Calculated properties

DFT-LDA predicts that Al₅P₄As in R3m, #160 has a hole mass (harmonic mean over directions) of 0.361 m_e, a shear modulus (Hill average) of 45.73 GPa, a Young's modulus (Hill average) of 116.6 GPa, an elastic constant C11 of 156.8 GPa and an elastic constant C12 of 56.44 GPa.
PBE+D3(BJ) gives Sb₂STe₂ in R3m, #160 a hole mass (harmonic mean over directions) of 0.181 m_e, a shear modulus (Hill average) of 25.27 GPa, a Young's modulus (Hill average) of 63.02 GPa, an elastic constant C11 of 85.45 GPa and an elastic constant C12 of 26.42 GPa.
PBE+D3(BJ) gives Sb₄S₃Se₃ in Pm, #6 a hole mass (harmonic mean over directions) of 0.607 m_e.
DFT-LDA gives a two-dimensional crystal of SnGeBi₄Te₈ in C2/m, #12 (2 layers) (remark: doubtful) a hole mass (harmonic mean over directions) of 0.387 m_e.
r2SCAN meta-GGA gives InAlAsP in Cm a hole mass (harmonic mean over directions) of 0.291 m_e and an energy of mixing from InAlAs2 and InAlP2 in the Cm structure of 3.457 meV/atom.
r²SCAN+D4 predicts that BiSbTe₃ in Cm, #8 (remark: doubtful: the gap is so narrow that the bands may be inverted) has a hole mass (harmonic mean over directions) of 0.037 m_e. Experimentally, BiSbTe3 (R-3m) has a hole mass of 0.14 m_e (single crystal, cyclotron mass, field normal to sample surface, p-type metallic sample, Shubnikov-de Haas oscillations).
rev-vdW-DF2 gives a two-dimensional crystal of 1T-SnSSe (2 layers) a hole mass (harmonic mean over directions) of 0.403 m_e.
DFT (PBEsol) predicts that Mg₃ZnS₃Se in Pmm2, #25 (remark: doubtful) has a hole mass (harmonic mean over directions) of 0.597 m_e.
vdW-DF-cx predicts that Na5InSe2S2 in P21 has a hole mass (harmonic mean over directions) of 0.605 m_e and an energy of mixing from Na5InS4 and Na5InSe4 in the P21/m structure of 1.859 meV/atom.
GLLB-SC predicts that a two-dimensional crystal of BN in Fmm2, #42 (2 layers) has a hole mass (harmonic mean over directions) of 0.812 m_e.
DFT-LDA predicts that Lu2AlGaO6 in R3 has a hole mass (harmonic mean over directions) of 2.453 m_e.
PBE+D3(BJ) gives W2S3Te in Pmc21 a hole mass (harmonic mean over directions) of 0.835 m_e.
DFT (PBE) gives TiSiC₂ in P3m1, #156 a hole mass (harmonic mean over directions) of 1.685 m_e, a shear modulus (Hill average) of 77.60 GPa, a Young's modulus (Hill average) of 203.4 GPa, an elastic constant C11 of 327.9 GPa and an elastic constant C12 of 108.1 GPa.
revPBE gives Hf2ZrN4 in Fd-3m a hole mass (harmonic mean over directions) of 0.622 m_e and an energy of mixing from Hf3N4 and Zr3N4 in the Fd-3m structure of -12.69 meV/atom.
DFT (PBE) predicts that TeSe₈ in P1, #1 (remark: doubtful) has a hole mass (harmonic mean over directions) of 0.399 m_e.
DFT (PBE) gives ScGaBiAlO6 in R3 a hole mass (harmonic mean over directions) of 1.879 m_e, a shear modulus (Hill average) of 70.77 GPa, a Young's modulus (Hill average) of 182.4 GPa, an elastic constant C11 of 287.9 GPa, an elastic constant C12 of 136.5 GPa and an elastic constant C13 of 70.34 GPa.